r²SCAN predicts that BaGa2B2O7 (R32) has an E_f of -2.5 eV per atom.
GGA-PBEsol predicts that trigonal Ti2HfC2N (P3m1, #156) has an E_f of -1.3 eV per atom.
r2SCAN+SOC gives tetragonal AgMgF4 (I4/mcm, #140) an E_f of -2.4 eV per atom.
WC gives MgSnF6 (C2/m) an E_f of -2.9 eV per atom.
PET-OMat-S (machine-learned potential) gives Al4P3N (Pm-3m) an E_f of -0.2 eV per atom.
GGA-PBEsol predicts that TbSBr (P4/nmm) has an E_f of -1.8 eV per atom.
PET-MAD-S 1.6 (machine-learned potential) predicts that hexagonal HfSi2 (P6222, #180) has an E_f of -0.5 eV per atom.
SCAN+rVV10 gives Sr2IrRhN2 (Pmmm) an E_f of -0.7 eV per atom.
HSE gives orthorhombic Al6Ir2CoNbTi2 (Amm2, #38) an E_f of -0.7 eV per atom.
DFT-LDA gives Cs3AuSeS (R3c) (remark: doubtful: it includes the strain energy of another functional's geometry) an E_f of -1.0 eV per atom.
SCAN+rVV10 gives tetragonal GaGe2Sb (I-42d, #122) (remark: doubtful: it includes the strain energy of another functional's geometry) an E_f of 0.0 eV per atom.
DFT-LDA predicts that triclinic GaPOSeS2 (P1, #1) has an E_f of -0.9 eV per atom.
GGA-PBEsol predicts that BaCaY4O8 (F-43m) has an E_f of -3.4 eV per atom.
HSE gives tetragonal TiZr4TaN6 (P4mm, #99) (remark: doubtful: it includes the strain energy of another functional's geometry) an E_f of -1.7 eV per atom.
GGA-PBEsol predicts that monoclinic Co3KCs2Se6 (C2/m, #12) has an E_f of -0.6 eV per atom.
r2SCAN+rVV10 gives orthorhombic TaHfCo4Si4 (Cmmm, #65) an E_f of -0.6 eV per atom.
HSE gives Ge2C3 (R3m) an E_f of 0.7 eV per atom.
GGA-PBEsol predicts that rhombohedral NiCoIn2Sb2 (R3m, #160) has an E_f of -0.1 eV per atom.
r²SCAN gives rhombohedral Au3Ag3O4 (R-3m, #166) an E_f of 0.0 eV per atom.
r2SCAN+D4 gives trigonal Ga2Al2SrBaO8 (P-3, #147) an E_f of -2.9 eV per atom.
r²SCAN predicts that hexagonal CuNbSe2 (P63mc, #186) has an E_f of -0.7 eV per atom.
HSE predicts that orthorhombic Bi2Ca4SrO2 (Pmm2, #25) has an E_f of -1.8 eV per atom.
optB88-vdW gives Hg5S4Te (P3m1) (remark: doubtful: it includes the strain energy of another functional's geometry) an E_f of -0.1 eV per atom.
r2SCAN+D3(BJ) predicts that trigonal Zn5MgO6 (P3m1, #156) (remark: doubtful: it includes the strain energy of another functional's geometry) has an E_f of -1.8 eV per atom.
rMS-RPBEl gives tetragonal AgLaSi (I41md, #109) an E_f of -0.5 eV per atom.
optB86b-vdW predicts that hexagonal Ti2Se (P63/mmc, #194) (remark: doubtful: it includes the strain energy of another functional's geometry) has an E_f of -0.7 eV per atom.
HSE gives trigonal ZrScMg (P3m1, #156) an E_f of 0.0 eV per atom.
mBEEF predicts that Cd4Sn2SeTe5 (P3m1) has an E_f of -0.3 eV per atom.
HSE gives trigonal Ga2In4N3As3 (P3m1, #156) (remark: doubtful: it includes the strain energy of another functional's geometry) an E_f of 0.0 eV per atom.
vdW-DF3-opt1 gives trigonal Nb4Ta2C3 (P3m1, #156) (remark: doubtful: it includes the strain energy of another functional's geometry) an E_f of -0.6 eV per atom.
DFT-LDA predicts that tetragonal Al7AuLa2 (P4mm, #99) has an E_f of -0.5 eV per atom.
GGA-PBEsol gives orthorhombic Al2NiSc (Cmcm, #63) an E_f of -0.7 eV per atom.